DFT results

ScTiNi$_2$Pt$_4$ (I4/mmm) by r²SCAN → density 14.39 g/cm³, energy above competing phases 8 meV/atom, cohesive energy 5.98 eV/atom, states at Fermi level 0.47 per eV per atom
Ga$_2$Si$_2$O$_7$ (Fdd2) by r²SCAN → density 4.28 g/cm³, cohesive energy 5.71 eV/atom
Ho$_3$Pt$_2$ (R$\bar{3}$) by r²SCAN → density 12.45 g/cm³, energy above competing phases 13 meV/atom, states at Fermi level 1.03 per eV per atom
IrB (Pnma) by r²SCAN → density 15.39 g/cm³, energy above competing phases 8 meV/atom, cohesive energy 6.88 eV/atom, states at Fermi level 0.25 per eV per atom
Ni$_3$GeV$_4$O$_{16}$ (C2/m) by r²SCAN+U → density 4.34 g/cm³, energy above competing phases 67 meV/atom
Tm$_6$Ni$_{13}$Zn$_3$ (R$\bar{3}$m) by r²SCAN → density 9.81 g/cm³, energy above competing phases 80 meV/atom, states at Fermi level 0.41 per eV per atom
Bi$_3$Ga$_5$O$_{12}$ (R3c) by r²SCAN+rVV10 → density 8.52 g/cm³, energy above competing phases 124 meV/atom, cohesive energy 4.59 eV/atom
Mn$_2$HfN$_3$ (C2/m) by r²SCAN → density 8.47 g/cm³, energy above competing phases 73 meV/atom, cohesive energy 5.54 eV/atom, states at Fermi level 0.15 per eV per atom
NiIr$_2$Zn$_2$GeSb (P4/nmm) by r²SCAN → density 10.67 g/cm³, energy above competing phases 198 meV/atom, cohesive energy 4.17 eV/atom, states at Fermi level 0.30 per eV per atom
Mg$_6$ZnIn$_5$ (P2/m) by r²SCAN → density 4.98 g/cm³, energy above competing phases 27 meV/atom, cohesive energy 2.09 eV/atom, states at Fermi level 0.35 per eV per atom
LiNiAu6 (Pmmm) by r²SCAN → density 16.05 g/cm³, energy above competing phases 64 meV/atom, cohesive energy 3.47 eV/atom, states at Fermi level 0.31 per eV per atom
Ag3Co3TiO8 (P2/m) by r²SCAN+U+rVV10 → density 6.80 g/cm³
NaMgAl13Te20 (P1) by r²SCAN+rVV10 → density 4.41 g/cm³, energy above competing phases 10 meV/atom, cohesive energy 3.49 eV/atom
ordered ReGa0.5Al0.5Si (No. 51) by r²SCAN → density 10.74 g/cm³, energy above competing phases 7 meV/atom, cohesive energy 5.57 eV/atom
AgCuCdSiSe$_4$ (I$\bar{4}$) by r²SCAN → density 5.45 g/cm³, energy above competing phases 11 meV/atom, cohesive energy 3.28 eV/atom
CaZnGe$_2$N$_4$ (I$\bar{4}$) by r²SCAN → density 5.10 g/cm³, energy above competing phases 78 meV/atom, cohesive energy 4.28 eV/atom
PaO(BO$_3$) (P$\bar{1}$) by r²SCAN → density 5.64 g/cm³, energy above competing phases 52 meV/atom, cohesive energy 7.24 eV/atom
MoSeS (P-3m1) by r²SCAN+rVV10 → density 5.92 g/cm³, energy above competing phases 10 meV/atom, cohesive energy 4.77 eV/atom
Ca$_{15}$ZnO$_{16}$ (I4$_1$/amd) by r²SCAN0 → density 3.87 g/cm³
RbNaTl$_6$Sr$_{12}$O$_{16}$ (P3m1) by r²SCAN+rVV10 → density 6.37 g/cm³, cohesive energy 4.69 eV/atom
TiMo$_2$In$_2$C$_2$ (P3m1) by r²SCAN → density 7.90 g/cm³, energy above competing phases 159 meV/atom, cohesive energy 5.36 eV/atom, states at Fermi level 0.44 per eV per atom
ZnIn$_2$S$_4$ (P2$_1$/m) by r²SCAN+rVV10 → density 4.39 g/cm³, energy above competing phases 13 meV/atom, cohesive energy 3.58 eV/atom [experiment: ZnIn2S4 ((III)a layered polytype, R3m): density 4.38 g/cm³]
Td-MoTe$_2$ by r²SCAN+rVV10 → density 7.46 g/cm³, energy above competing phases 15 meV/atom, cohesive energy 3.96 eV/atom, states at Fermi level 0.22 per eV per atom [experiment: MoTe2 (P63/mmc): density 7.7 g/cm³, cohesive energy 4.05 eV per atom (heats of formation)]
Sr2MnAlO5 (Ima2) by SCAN → density 4.81 g/cm³